Calculated properties

1. tetragonal BSbO4 (space group I41/amd): PBEsol volume per atom 9.1 Å^3/atom
2. trigonal PdRu3Si2 (space group P-3m1), at 3 GPa: PBE volume per atom 13.3 Å^3/atom